SCAN gives rhenium incorporated on the ruthenium sublattice (next to 5 As and 1 P) in Ru2As3P (space group Pm, monoclinic) (substitution level 1/8) a computed gap between the highest occupied and lowest unoccupied levels of 0.022 eV.
vdW-DF2 gives a neutral vacancy on the magnesium sublattice in CsLiMgS2 (space group C2/m, monoclinic) (supercell of 30 atoms) a net μ_spin per cell of 2 μB and a largest local magnetic moment (spin contribution) of 0.285 μB.
PET-OMAD-S (machine-learned potential) gives hafnium incorporated on the calcium sublattice in CaAu2Al (space group P63/mmc, hexagonal) (substitution level 1/8) a substitution energy of 0.44 eV.
SOGGA predicts that tin incorporated on the antimony sublattice (site 1 of 3) in Al6P2AsSb3 (space group P3m1, trigonal) (substitution level 1/12) (remark: doubtful: the moment doesn't fit the electron count, so bands are partly filled on this k-mesh) has a net μ_spin per cell of 0.558 μB and a largest local magnetic moment (spin contribution) of 0.106 μB.
optPBE-vdW gives LaIrAl (space group Pnma, orthorhombic) (remark: doubtful: it includes the strain energy of another functional's geometry) a ΔE_f of -0.90 eV atom⁻¹.
HSE12 predicts that a neutral zinc-on-nickel antisite defect (site 2 of 2) in Ni4ZnO8 (space group R-3m, rhombohedral) (supercell of 26 atoms) (remark: not the ground state) has a net μ_spin per cell of 3.987 μB and a largest local magnetic moment (spin contribution) of 1.755 μB.
DFT-HSE06 gives HgZn3STe3 (space group Amm2, orthorhombic) a ΔE_f of -0.55 eV atom⁻¹.
DFT-r2SCAN predicts that SrCa2Ni9 (space group R-3m, rhombohedral) has an atomic volume of 14.6 Å³ per atom.
DFT-HSE06 gives the (11-20) surface of HfWN (space group P3m1) (7.8 Å film) a density of states within about 0.2 eV of the Fermi energy of 0.377 states/eV per atom.
DFT-PBEsol gives TaCoCuAl (space group F-43m, cubic) a polycrystalline longitudinal sound velocity of 5.200 km s⁻¹, a polycrystalline transverse sound velocity of 2.383 km s⁻¹ and a Debye temperature Θ_D from the average sound velocity of 339.0 K.
DFT-HSE06 gives Ni3Pd3AgBi (space group Amm2, orthorhombic) (remark: doubtful) an atomic volume of 15.5 Å³ per atom.
HSE12 predicts that In2Po5 (space group C2/m) has a computed bandgap of 0.91 eV.
DFT-HSE06 gives Co5PtNi2 (space group Cm) a computed bandgap of 0.00 eV.
DFT-r2SCAN predicts that the (101) surface of AgCu (space group P4/nmm) (8.3 Å film) has a surface energy of 1.31 J/m2.
PET-OMAD-S (machine-learned potential) predicts that La4Y2SbP3 (space group Amm2, orthorhombic) has a bulk modulus of 66 GPa.
DFT-r2SCAN gives Nb2FeB2 (space group P4/mbm, tetragonal) a density of states within about 0.4 eV of the Fermi energy of 0.385 states/eV per atom, a spin polarization near E_F of 16.13 % and a largest local magnetic moment (spin contribution) of 2.149 μB.
OFR2 gives zirconium incorporated on the titanium sublattice in TiNb2C2 (space group C2/c, monoclinic) (substitution level 1/6) (remark: doubtful: it includes the strain energy of another functional's geometry) a substitution energy of 0.23 eV.
DFT-r2SCAN predicts that MoP2 (space group Cmc21, orthorhombic) has a density of states within about 0.4 eV of the Fermi energy of 0.166 states/eV per atom.
DFT-PBEsol gives a neutral aluminum-on-arsenic antisite defect (site 5 of 5) in In4Al2PAs5 (space group P3m1, trigonal) (supercell of 36 atoms) (remark: doubtful) a net μ_spin per cell of 0.247 μB and a largest local magnetic moment (spin contribution) of 0.015 μB.
DFT-HSE06 gives CuGa3Ge (space group P3121) a density of states within about 0.4 eV of the Fermi energy of 0.274 states/eV per atom.
B3PW91 predicts that a neutral vacancy on the sulfur sublattice (next to 4 Cd) in MgCd4S2Se3 (space group Cm, monoclinic) (supercell of 30 atoms) has a computed max. energy gap near E_F of 2.321 eV and a computed gap between the highest occupied and lowest unoccupied levels of 2.321 eV.
DFT-r2SCAN predicts that NbNi (space group P4/nmm, tetragonal) has a second-order elastic constant C33 of 302.1 GPa, a second-order elastic constant C44 of 87.73 GPa and a Poisson's ratio (Voigt–Reuss–Hill average) of 0.367.
DFT-r2SCAN gives EuRhAl4Si2 (space group P4/mmm) a density of states within about 0.4 eV of the Fermi energy of 0.468 states/eV per atom, a spin polarization near E_F of 53.90 % and a largest local magnetic moment (spin contribution) of 6.456 μB.
DFT-PBEsol gives a neutral nitrogen interstitial defect in Ti2AlC (space group R-3m, rhombohedral) (relative to the pure elements, supercell of 28 atoms) a formation energy E_f of -1.37 eV.